Computed values

wurtzite GaN [P63mc], Rh on Ga's site, charge +1, spin 1/2, about C1 symmetry by DD-PBE0 on HSE06 geometries → net spin on all the Ga atoms 0.04 electrons, net spin on all the N atoms 0.40 electrons, net spin on all the Rh atoms 0.56 electrons
monoclinic gallium(III) oxide, S–vacancy defect pair (S_O–V_O), charge state +1, total spin 1/2, O sites with CN = 3 (avg. O–Ga 1.91 Å) and CN = 3 (avg. 1.91 Å), point group ≈ C1 by PBEsol on HSE06 geometries (remark: this charge is never the stable one) → net spin on all the Ga atoms 0.55 electrons, net spin on all the O atoms 0.37 electrons, net spin on all the S atoms 0.08 electrons